Task: estimate the r2SCAN+rVV10 shifted to the HSE06 gap result for C4H9N (P2_1/c).
Answer: n∞ 1.59, ε_inf 2.53, 589 nm refractive index 1.60, birefringence Δn at long wavelengths 0.009, Δn(589 nm) 0.010 and Abbe number (νd) 67

Q: What does r2SCAN shifted to the HSE06 gap give for NaCu3TiS4 (P-43m)?
A: The n∞ is 2.41, the ε_inf is 5.79, the 589 nm refractive index is 2.59, the Abbe number (νd) is 9.3, the optical absorption edge at 1 μm⁻¹ (direct transitions only) is 3.21 eV and the calculated onset energy in excess of the band gap Eg is 0.48 eV.

Task: estimate the r2SCAN+rVV10 shifted to the HSE06 gap result for C20H12Cl2N2 (P-1).
Answer: n∞ 1.93, ε_inf 3.71, 589 nm refractive index 2.03, birefringence Δn at long wavelengths 0.544, Δn(589 nm) 0.693 and Abbe number (νd) 10

Q: What does r2SCAN+U+rVV10 shifted to the HSE06 gap give for NiNCl2 (C2/m)?
A: The n∞ is 1.72, the ε_inf is 2.95, the 589 nm refractive index is 1.75, the birefringence Δn at long wavelengths is 0.110, the Δn(589 nm) is 0.119 and the Abbe number (νd) is 32.

Q: What does r2SCAN+rVV10 shifted to the HSE06 gap give for PbVF7 (P-1)?
A: The n∞ is 1.91, the ε_inf is 3.65, the 589 nm refractive index is 1.99, the birefringence Δn at long wavelengths is 0.026, the Δn(589 nm) is 0.037 and the Abbe number (νd) is 13.

Q: What does r2SCAN shifted to the HSE06 gap give for Li3Ru2O6 (C2/m)?
A: The n∞ is 3.17, the ε_inf is 10.1, the birefringence Δn at long wavelengths is 1.677, the Δn(589 nm) is 3.754, the optical absorption edge at 1 μm⁻¹ (direct transitions only) is 1.53 eV and the calculated onset energy in excess of the band gap Eg is 0.06 eV.

Task: estimate the r2SCAN+U shifted to the HSE06 gap result for Bi2CoPdO6 (P21/c).
Answer: n∞ 2.91, ε_inf 8.49, 589 nm refractive index 3.55, birefringence Δn at long wavelengths 0.081, Δn(589 nm) 0.159 and optical absorption edge at 1 μm⁻¹ (direct transitions only) 1.97 eV

Q: What does r2SCAN+rVV10 shifted to the HSE06 gap give for K3In3SnBr8 (R-3m)?
A: The n∞ is 1.96, the ε_inf is 3.84, the 589 nm refractive index is 2.05, the birefringence Δn at long wavelengths is 0.011, the Δn(589 nm) is 0.012 and the Abbe number (νd) is 14.

Q: What does r2SCAN+rVV10 shifted to the HSE06 gap give for SrSc2Se4 (Pnma)?
A: The n∞ is 2.68, the ε_inf is 7.20, the 589 nm refractive index is 3.01, the birefringence Δn at long wavelengths is 0.079, the Δn(589 nm) is 0.126 and the optical absorption edge at 1 μm⁻¹ (direct transitions only) is 2.38 eV.

Task: estimate the r2SCAN+U shifted to the HSE06 gap result for GdTi2O5 (Pbam).
Answer: n∞ 2.28, ε_inf 5.20, 589 nm refractive index 2.55, birefringence Δn at long wavelengths 0.104, Δn(589 nm) 0.297 and optical absorption edge at 1 μm⁻¹ (direct transitions only) 1.80 eV

Task: estimate the r2SCAN shifted to the HSE06 gap result for CdPuF6 (Fm-3m).
Answer: n∞ 1.43, ε_inf 2.03, 589 nm refractive index 1.44, Abbe number (νd) 67, optical absorption edge at 1 μm⁻¹ (direct transitions only) 6.92 eV and calculated onset energy in excess of the band gap Eg 2.95 eV

Q: What does r2SCAN shifted to the HSE06 gap give for LaYO2(CN2) (P3m1)?
A: The n∞ is 1.96, the ε_inf is 3.85, the 589 nm refractive index is 2.00, the birefringence Δn at long wavelengths is 0.314, the Δn(589 nm) is 0.345 and the Abbe number (νd) is 34.

Q: What does r2SCAN+rVV10 shifted to the HSE06 gap give for UHBr6 (P-1)?
A: The n∞ is 2.01, the ε_inf is 4.06, the 589 nm refractive index is 2.11, the birefringence Δn at long wavelengths is 0.254, the Δn(589 nm) is 0.294 and the Abbe number (νd) is 13.

Task: estimate the r2SCAN shifted to the HSE06 gap result for Nb3Ni5Sb5 (C2).
Answer: n∞ 4.42, ε_inf 19.5, 589 nm refractive index 4.65, birefringence Δn at long wavelengths 0.058, Δn(589 nm) 0.275 and optical absorption edge at 1 μm⁻¹ (direct transitions only) 1.18 eV

Q: What does r2SCAN shifted to the HSE06 gap give for Mg2Sn3O8 (P63mc)?
A: The n∞ is 1.84, the ε_inf is 3.37, the 589 nm refractive index is 1.87, the birefringence Δn at long wavelengths is 0.078, the Δn(589 nm) is 0.079 and the Abbe number (νd) is 39.

Q: What does r2SCAN+U+rVV10 shifted to the HSE06 gap give for CsRbCo2Cl8 (P-1)?
A: The n∞ is 1.78, the ε_inf is 3.16, the 589 nm refractive index is 1.89, the birefringence Δn at long wavelengths is 0.014, the Δn(589 nm) is 0.040 and the optical absorption edge at 1 μm⁻¹ (direct transitions only) is 2.62 eV.

Task: estimate the r2SCAN+rVV10 shifted to the HSE06 gap result for AmO2(IO3)2 (P2_1/c).
Answer: n∞ 2.09, ε_inf 4.38, 589 nm refractive index 2.18, birefringence Δn at long wavelengths 0.145, Δn(589 nm) 0.181 and Abbe number (νd) 15

Task: estimate the r2SCAN+U+rVV10 shifted to the HSE06 gap result for Mn3VI8 (R-3m).
Answer: n∞ 2.17, ε_inf 4.71, 589 nm refractive index 2.26, birefringence Δn at long wavelengths 0.064, Δn(589 nm) 0.078 and Abbe number (νd) 19

Q: What does r2SCAN+rVV10 shifted to the HSE06 gap give for SrTa2S6 (C2/m)?
A: The n∞ is 2.72, the ε_inf is 7.42, the 589 nm refractive index is 3.23, the birefringence Δn at long wavelengths is 0.203, the Δn(589 nm) is 0.433 and the optical absorption edge at 1 μm⁻¹ (direct transitions only) is 2.20 eV.

Q: What does r2SCAN+rVV10 shifted to the HSE06 gap give for BaAg2Te2 (I4/mmm)?
A: The n∞ is 3.01, the ε_inf is 9.06, the 589 nm refractive index is 3.58, the birefringence Δn at long wavelengths is 0.319, the Δn(589 nm) is 1.094 and the optical absorption edge at 1 μm⁻¹ (direct transitions only) is 1.55 eV.

Task: estimate the r2SCAN+U shifted to the HSE06 gap result for Sr2CoSbO6 (I4/mmm).
Answer: n∞ 2.09, ε_inf 4.37, 589 nm refractive index 2.20, birefringence Δn at long wavelengths 0.200, Δn(589 nm) 0.277 and Abbe number (νd) 11

Q: What does r2SCAN shifted to the HSE06 gap give for perovskite cesium calcium fluoride?
A: The n∞ is 1.51, the ε_inf is 2.27, the 589 nm refractive index is 1.51, the Abbe number (νd) is 89, the optical absorption edge at 1 μm⁻¹ (direct transitions only) is 9.25 eV and the calculated onset energy in excess of the band gap Eg is 0.01 eV.

Task: estimate the r2SCAN+rVV10 shifted to the HSE06 gap result for SrLaAgTe3 (C2/m).
Answer: n∞ 2.82, ε_inf 7.93, 589 nm refractive index 3.33, birefringence Δn at long wavelengths 0.071, Δn(589 nm) 0.160 and optical absorption edge at 1 μm⁻¹ (direct transitions only) 1.85 eV

Task: estimate the r2SCAN+rVV10 shifted to the HSE06 gap result for RbScSiSe4 (P2_1/m).
Answer: n∞ 2.38, ε_inf 5.67, 589 nm refractive index 2.56, birefringence Δn at long wavelengths 0.151, Δn(589 nm) 0.212 and optical absorption edge at 1 μm⁻¹ (direct transitions only) 2.62 eV